{"formula": "amorphous Si59B27Li8P6 oxide", "xc": "r2SCAN", "remark": "a learned potential made the glass", "static dielectric constant": 4.199}